DFT results

Formula, Symmetry, Theory, C44 [GPa], Highest zone-center phonon frequency of the computed cell [1/cm], Poisson's ratio (Voigt–Reuss–Hill average), Longitudinal wave velocity of the polycrystalline aggregate [km/s], Polycrystalline transverse sound velocity [km/s], Debye characteristic temperature from elastic data [K]
ZrPdPtGe2, "I-4m2, tetragonal", PET-OMAD-S (machine-learned potential), 22.42, 329.5, 0.434, 4.148, 1.418, 188.0